compound & case & theory & remark & initial-state O 1s core-level binding energy shift relative to the O average in the defect-free film [eV] & O 1s binding energy shift without final-state effects, relative to the same atom in the absence of the defect [eV] \\
\hline
glassy InGaZnO$_{4}$ & O atom (bonded to 1 In, 1 Ga and 2 Zn; 3.78 Å from the defect) at an O vacancy (charge +2; the missing O was bonded to 1 In, 1 Ga and 2 Zn; nearest metals Ga at 2.0 Å, Zn at 2.1 Å, Zn at 2.2 Å, In at 2.4 Å and Ga at 3.5 Å) & r2SCAN meta-GGA & not checked against measurements; a learned potential made the glass; without the cell's charged background, about 0.2 eV higher per unit of positive charge; with the core hole its sign may differ & 0.13 & 0.18 \\